Task: estimate the PBE result for a (11-20) film of AlBAs2 (about 9 Å thick ({110} on the underlying cubic axes)).
Answer: theoretical minimum direct band gap 0.866 eV